Calculated properties

At the DFT-r2SCAN level, tetragonal Pt$_2$RhIn (No. 123) shows an interband ε2 (0.5 eV) of 31, an interband ε2 (0.75 eV) of 37, an interband ε2 (1 eV) of 37, an interband ε2 (1.25 eV) of 34, an interband ε2 (1.5 eV) of 28 and an interband ε2 (2 eV) of 25.
According to DFT-r2SCAN, TiVSnC (P-3m1) has an interband ε2 (0.5 eV) of 57, an interband ε2 (0.75 eV) of 47, an interband ε2 (1 eV) of 26, an interband ε2 (1.25 eV) of 27, an interband ε2 (1.5 eV) of 24 and an interband ε2 (2 eV) of 15.